DFT results

| formula | symmetry | case | method | remark | result |
|---|---|---|---|---|---|
| Y2PtAs2 | P63mc | (11-20) surface, 8.5 Å film | DFT (PBEsol) | - | surface energy 1.34 J/m2 |
| Ni2CuBi4 | P21/m | Au substituting for Cu, 1 in 4 | WC | - | density of states within about 0.4 eV of the Fermi level 0.404 states/eV per atom |
| La1 Mg1 Rh1 Si2(100) surface | I-4m2, no. 119 | 8.2 Å film | r2SCAN meta-GGA | - | work function 3.46 eV |
| C2 Ga1 Mg1 V4 | P-6m2, no. 187 | - | PET-OMAD-S (machine-learned potential) | - | bulk modulus 138 GPa |
| ZrNiSi | P4/nmm | Cu substituting for Ni, 1 in 8 | SOGGA | - | density of states within about 0.4 eV of the Fermi level 0.588 states/eV per atom |
| Ti5NbIr6 | Immm | - | HISS | - | calculated band gap 0.00 eV |
| Ba1 Bi1 Cu1 Se3(010) surface | P2_1/m, no. 11 | 10.4 Å film | DFT-LDA | - | ionization energy 4.39 eV |
| Hf1 Pd1 Pt1 Sc1 | F-43m, no. 216 | - | DFT (PBEsol) | - | density of states within about 0.4 eV of the Fermi level 0.838 states/eV per atom |
| Al1 Br1 I2 | Cm, no. 8 | neutral vacant iodine site (2-fold site), 36-atom cell, from the pure elements | HSE06+D3(BJ) | doubtful: it includes the strain energy of another functional's geometry | defect formation energy 4.33 eV |
| Au1 Ta8 | I4/mmm, no. 139 | - | PET-OMAD-S (machine-learned potential) | - | energy of formation -0.03 eV/atom |
| Mg2C | Fm-3m | (110) surface, 11.5 Å film | HSE06 hybrid DFT | - | ionization energy 4.30 eV |
| β-MgMoO4 | C2/m | Sb substituting for Mo (site 2 of 2), 1 in 4 | DFT (PBEsol) | - | substitution energy 5.85 eV |
| Cr4 Sc1 Ta1 | F-43m, no. 216 | hafnium on the scandium site, 1 in 4 | r2SCAN meta-GGA | - | lattice constant a 6.962 Å; mean distance from the doped site to its 16 nearest neighbours 2.921 Å; change in volume per atom 0.103 % |
| Au1 Pd8 Sn2 | C2/m, no. 12 | - | DFT (PBEsol) | - | bulk modulus 173 GPa |
| InGaZnO4 | R3m | (11-20) surface, 5.0 Å film | r2SCAN meta-GGA | doubtful: the cells may differ in a second way, such as a distortion that only some of them made, so their differences needn't come from the stated change | ionization energy 5.96 eV |
| Mg1 Pb4 S5 | C2/m, no. 12 | aluminum on the lead site (site 1 of 2), 1 in 12 | DFT (PBEsol) | - | substitution energy -0.18 eV |
| Y5Bi4Sb | Immm | - | DFT (PBEsol) | - | energy of formation -1.01 eV/atom |
| Au1 Ba1 Sb1 | P6_3/mmc, no. 194 | neutral gold on the antimony site, 24-atom cell | HSE06 hybrid DFT | - | calculated gap between filled and empty levels 0.000 eV |
| Ca2 Hf1 O6 Pb1(010) surface | P2_1/c, no. 14 | 8.7 Å film | HISS | - | electron affinity 3.89 eV |
| Ga2 N1 P1 | P-4m2, no. 115 | neutral vacant phosphorus site, 32-atom cell | r2SCAN meta-GGA | - | mean outward shift of the defect site's first shell of neighbours -0.175 Å; largest shift of a host atom 0.236 Å |
| As1 Se3 Ti3 | P6_3/m, no. 176 | - | r2SCAN meta-GGA | - | lattice constant a 9.925 Å; lattice constant c 3.579 Å; density 4.953 g/cm³; mean distance to the nearest neighbour 2.565 Å; shortest distance between two atoms 2.562 Å |
| BeZnS2 | Pmc21 | (010) surface, 18.8 Å film | r2SCAN meta-GGA | - | surface energy 0.60 J/m2 |
| Cr1 K1 Se1 Te1(11-20) surface | R3m, no. 160 | 7.9 Å film | DFT (PBEsol) | - | work function 3.51 eV |
| AuCu3-type YSn3(111) surface | Pm-3m, no. 221 | 5.4 Å film | r2SCAN meta-GGA | doubtful | density of states within about 0.2 eV of the Fermi level 0.735 states/eV per atom |